{"formula": "bare ruthenium(0001)", "case": "reaction Hf(NMe2)4 → Hf(NMe2)3* + NMe2* (Hf(NMe2)4 = tetrakis(dimethylamido)hafnium) at a full inhibitor layer of benzenethiol (bound by PhSH → C6H5* + S* + ½ H2; 1.9 per nm²), surface cell area 1.57 nm²", "xc": "r²SCAN+rVV10", "remark": "an unconfirmed saddle; the inhibitors move aside, over an unknown barrier", "Bader charge of the reacting Hf atom at the transition state [e]": 2.35, "Bader charge of the reacting N atom at the transition state [e]": -1.12}
{"formula": "bare (001) surface of monoclinic HfO2", "case": "etch step PF3(g) → F (on 2 Hf) + PF2 (on 1 Hf and 1 O) (PF3 breaking its P-F bond), 1.06 nm² supercell", "xc": "r²SCAN+rVV10", "remark": "the surface is metastable, as it has a lower form", "Bader charge of the reacting Hf atom at the transition state [e]": 2.71, "Bader charge of the reacting O atom at the transition state [e]": -1.32, "Bader charge of the reacting P atom at the transition state [e]": 2.28, "Bader charge of the reacting F atom at the transition state [e]": -0.80}
{"formula": "hydroxylated hexagonal La2O3(0001) slab with a surface OH concentration of 10.0 nm⁻²", "case": "reaction O-H* + HfCl4 → O-HfCl3* + HCl, surface cell area 1.20 nm²", "xc": "r²SCAN+rVV10", "remark": "other bonds change too; the saddle may be that of another motion; the slab has a lower form; the surface has many forms, and lower ones may exist", "Bader charge of the reacting Hf atom at the transition state [e]": 2.49, "Bader charge of the reacting Cl atom at the transition state [e]": -0.32}
{"formula": "α-cristobalite SiO2(101) with 4.9 Q3 silanols (single Si-OH) per nm²", "case": "reaction O-Hf(NEtMe)3* + tBuOH → O-Hf(NEtMe)2(OtBu)* + HNEtMe (co-reactant's ligand exchange; following O-H* + Hf(NEtMe)4 → O-Hf(NEtMe)3* + HNEtMe; the grafted Hf is bonded to one O and one OH of the surface), 1.63 nm² supercell", "xc": "r²SCAN+rVV10", "Bader charge of the reacting Hf atom at the transition state [e]": 2.53, "Bader charge of the reacting N atom at the transition state [e]": -1.25, "Bader charge of the reacting O atom at the transition state [e]": -1.23, "Bader charge of the reacting H atom at the transition state [e]": 0.59}
{"formula": "bare tungsten(110)", "case": "reaction Hf(OiPr)4 → Hf(OiPr)3* + OiPr* (Hf(OiPr)4 = tetraisopropoxohafnium) at a full inhibitor layer of aniline (bound by aniline → C6H6N* + ½ H2; 2.0 per nm²), less one molecule per cell,, surface cell area 1.48 nm²", "xc": "r²SCAN+rVV10", "remark": "an unconfirmed saddle", "Bader charge of the reacting Hf atom at the transition state [e]": 2.24, "Bader charge of the reacting O atom at the transition state [e]": -1.16}
{"formula": "beta-Si3N4 (0001) surface, 6.0 NH2/nm² + 6.0 NH/nm²", "case": "reaction N-Hf(NEtMe)3* + NH3 → N-Hf(NH2)(NEtMe)2* + HNEtMe (co-reactant's ligand exchange; following N-H* + Hf(NEtMe)4 → N-Hf(NEtMe)3* + HNEtMe; the grafted Hf is bonded to one NH and one NH2 of the surface), 1.50 nm² supercell", "xc": "r²SCAN+rVV10", "Bader charge of the reacting Hf atom at the transition state [e]": 2.49, "Bader charge of the reacting H atom at the transition state [e]": 0.48}
{"formula": "AlN(0001) with every outermost Al atom capped, 75% by NH2 and 25% by NH3", "case": "reaction N-H* + Hf(NO3)4 → N-Hf(NO3)3* + HNO3, surface cell area 1.00 nm²", "xc": "r²SCAN+rVV10", "remark": "the polar slab has an unscreened field", "Bader charge of the reacting Hf atom at the transition state [e]": 2.64}
{"formula": "clean (111) surface of Cu", "case": "reaction HfCl4 → HfCl3* + Cl* (dissociative adsorption), 0.88 nm² supercell", "xc": "r²SCAN+rVV10", "Bader charge of the reacting Hf atom at the transition state [e]": 2.19, "Bader charge of the reacting Cl atom at the transition state [e]": -0.58}